DFT results

r²SCAN+rVV10 predicts that KNi2Sb2 (space group I4/mmm) has a magnetic moment of 0.00 μ_B/atom.
r²SCAN+D4 gives (C4H4N2)(Br2) (space group C2/m) a crystal density of 2.43 g cm⁻³ and a formation energy with respect to competing phases of 332 meV/atom.
DD-r²SCANH with spin-orbit coupling predicts that ZrCu₂Na₂S₄ (space group C2/m, No. 12) has a calculated band gap Eg of 0.84 eV.
PBE gives L21 GaTiRu₂ a crystal density of 9.34 g cm⁻³, a formation energy with respect to competing phases of -75 meV/atom, a cohesive energy (E_coh) of 5.95 eV per atom and an electronic DOS g(EF) of 0.87 per eV per atom.
r2SCAN predicts that MoTiAs₂ (space group Pmc2₁, No. 26) has an atomic volume of 16.7 Å^3/atom.
PBEsol+DMFT at 600 K, paramagnetic predicts that CrFeZnO₄ (space group Imma, No. 74) has a maximum root-mean-square z component of the instantaneous local moment in DMFT of 4.77 μB, a maximum persistent local magnetic moment along one axis in the paramagnetic state (DMFT) of 4.7 μB and a PM-phase electronic gap within DMFT of 2.3 eV.
r²SCAN+rVV10 gives VLiO₂F (space group Cc, No. 9) a magnetic moment of 0.20 μ_B/atom.
r2SCAN predicts that SrSi₆ON₈ (space group Imm2, No. 44) has an atomic volume of 11.9 Å^3/atom.